Computed values

Formula & Symmetry & expt. & Method & Crystal density [g/cm3] \\
\hline
proustite silver thioarsenite & - & density 5.55 g/cm³ (proustite, given as specific gravity) & r2SCAN & 5.41 \\
Ca2MnPd3As4 & P-4m2 & - & r2SCAN & 6.55 \\